Calculations on SiO2 (P212121) with DFT (r2SCAN) yield a density of 2.22 g/cm³, an energy above competing phases of 10 meV/atom and a cohesive energy of 6.46 eV/atom. When SiO2 (amorphous, fused quartz fiber) is measured, the density is 2.2 g/cm³. When SiO2 (phase not stated) is measured, the cohesive energy is 424 kcal/mol.
With r2SCAN+rVV10, we obtain for Sr2AsBr (R-3m, no. 166) a density of 4.21 g/cm³, an energy above competing phases of -37 meV/atom and a cohesive energy of 3.96 eV/atom.
With r2SCAN+rVV10, we obtain for Hg3ZnSe4 (I-42m, no. 121) a density of 7.51 g/cm³, an energy above competing phases of 24 meV/atom and a cohesive energy of 2.21 eV/atom.
With r2SCAN+U, we obtain for CuFe2V3O12 (P-1, no. 2) a density of 3.71 g/cm³ and an energy above competing phases of 48 meV/atom.
With DFT (r2SCAN), we obtain for Nb3AuAl3 (Cmcm, no. 63) a density of 7.77 g/cm³, an energy above competing phases of 195 meV/atom, a cohesive energy of 5.04 eV/atom and a states at Fermi level of 0.39 per eV per atom.
Calculations on CsNbN2 (Fd-3m, no. 227) with DFT (r2SCAN) yield a density of 4.79 g/cm³, an energy above competing phases of 9 meV/atom and a cohesive energy of 5.18 eV/atom.
With DFT (r2SCAN), we obtain for Sr4Ga3Ge (Amm2, no. 38) a density of 4.30 g/cm³, an energy above competing phases of 31 meV/atom, a cohesive energy of 3.01 eV/atom and a states at Fermi level of 0.14 per eV per atom.
With DFT (r2SCAN), we obtain for Zr2Al4C5 (R-3m, no. 166) a density of 4.41 g/cm³, an energy above competing phases of 29 meV/atom, a cohesive energy of 6.31 eV/atom and a states at Fermi level of 0.17 per eV per atom.
Calculations on Mn2CoSn3 (Cmmm, no. 65) with DFT (r2SCAN) yield a density of 7.54 g/cm³, an energy above competing phases of 78 meV/atom, a cohesive energy of 3.53 eV/atom and a states at Fermi level of 0.61 per eV per atom.
With DFT (r2SCAN), we obtain for Sr2Pd4As3 (I-4m2, no. 119) a density of 7.32 g/cm³, an energy above competing phases of -7 meV/atom, a cohesive energy of 4.07 eV/atom and a states at Fermi level of 0.37 per eV per atom.
Calculations on Ag2HgSiSe4 (I-4) with DFT (r2SCAN) yield a density of 6.09 g/cm³, an energy above competing phases of 6 meV/atom and a cohesive energy of 2.95 eV/atom.
Calculations on OsO3 (Fd-3m, no. 227) with DFT (r2SCAN) yield a density of 6.18 g/cm³, a cohesive energy of 5.12 eV/atom and a states at Fermi level of 0.357 per eV per atom.
With DFT (r2SCAN), we obtain for ZrInSn (Cmcm, no. 63) a density of 7.91 g/cm³, an energy above competing phases of 6 meV/atom, a cohesive energy of 4.18 eV/atom and a states at Fermi level of 0.46 per eV per atom.
Calculations on W2AlSi3 (P4mm) with DFT (r2SCAN) yield a density of 9.59 g/cm³, an energy above competing phases of 11 meV/atom, a cohesive energy of 5.86 eV/atom and a states at Fermi level of 0.32 per eV per atom.
With DFT (r2SCAN), we obtain for Ag4HgGe2S7 (Cc, no. 9) a density of 5.24 g/cm³, an energy above competing phases of 0 meV/atom and a cohesive energy of 3.17 eV/atom. When it is measured, the density is 5.321 g/cm³ (monoclinic, calculated from X-ray cell).
With r2SCAN+rVV10, we obtain for antiperovskite Mg3SbN a density of 4.26 g/cm³, an energy above competing phases of -57 meV/atom and a cohesive energy of 3.39 eV/atom.
With r2SCAN+rVV10, we obtain for Hg4TeSeS2 (I-42m, no. 121) a density of 7.79 g/cm³, an energy above competing phases of 45 meV/atom, a cohesive energy of 1.97 eV/atom and a states at Fermi level of 0.01 per eV per atom.
With DFT (r2SCAN), we obtain for Fe2RhGe (F-43m) a density of 9.39 g/cm³, an energy above competing phases of 63 meV/atom, a cohesive energy of 4.87 eV/atom and a states at Fermi level of 0.56 per eV per atom.
Calculations on ε-Fe5Al8 with DFT (r2SCAN) yield a density of 4.82 g/cm³, an energy above competing phases of 44 meV/atom, a cohesive energy of 4.22 eV/atom and a states at Fermi level of 0.39 per eV per atom.
With DFT (r2SCAN), we obtain for FeCo10B3 (Fm-3m) a density of 8.13 g/cm³, an energy above competing phases of 71 meV/atom, a cohesive energy of 5.12 eV/atom and a states at Fermi level of 0.95 per eV per atom.
With optB88-vdW, we obtain for Cu2SiSe3 (Cc) a density of 5.07 g/cm³ and an energy above competing phases of 12 meV/atom. In the lab, Cu2SiSe3 (Cc) shows a density of 5.237 g/cm³ (β, monoclinic, X-ray density).
Calculations on Sn4Se3S (Pm, no. 6) with r2SCAN+rVV10 yield a density of 5.79 g/cm³, an energy above competing phases of 3 meV/atom and a cohesive energy of 3.59 eV/atom.
Calculations on CaBi3O6 (R-3) with r2SCAN+rVV10 yield a density of 8.03 g/cm³, an energy above competing phases of 97 meV/atom, a cohesive energy of 4.31 eV/atom and a states at Fermi level of 0.25 per eV per atom.
Calculations on Fe2MnGe (Fm-3m) with DFT (r2SCAN) yield a density of 8.19 g/cm³, an energy above competing phases of 132 meV/atom, a cohesive energy of 4.10 eV/atom and a states at Fermi level of 0.58 per eV per atom.
Calculations on ZrSnTe4 (Cmc2_1, no. 36) with DFT (r2SCAN) yield a density of 5.92 g/cm³, an energy above competing phases of -7 meV/atom and a cohesive energy of 3.65 eV/atom.
With r2SCAN+rVV10, we obtain for CsZnPO4 (Pnma) a density of 4.26 g/cm³, an energy above competing phases of 15 meV/atom and a cohesive energy of 4.83 eV/atom.
Calculations on NaCrP2S6 (P2_1/c, no. 14) with DFT (r2SCAN) yield a density of 2.38 g/cm³, an energy above competing phases of 12 meV/atom and a cohesive energy of 3.63 eV/atom.
With DFT (PBEsol), we obtain for V8Sn (R-3) a density of 7.04 g/cm³, an energy above competing phases of 17 meV/atom and a states at Fermi level of 1.38 per eV per atom.
Calculations on ZrCu4Ag (F-43m, no. 216) with DFT (PBEsol) yield a density of 9.20 g/cm³, an energy above competing phases of -39 meV/atom and a states at Fermi level of 0.67 per eV per atom.
Calculations on RbNiCrF6 (Imma, no. 74) with r2SCAN+U yield a density of 3.87 g/cm³ and an energy above competing phases of -8 meV/atom.
Calculations on CaLaFeVO6 (Pc, no. 7) with DFT (r2SCAN) yield a density of 5.53 g/cm³, an energy above competing phases of 30 meV/atom, a cohesive energy of 6.13 eV/atom and a states at Fermi level of 0.20 per eV per atom.
With r2SCAN+D4, we obtain for Sb2Se (P-3m1, no. 164) a density of 6.10 g/cm³, an energy above competing phases of 22 meV/atom and a states at Fermi level of 0.04 per eV per atom.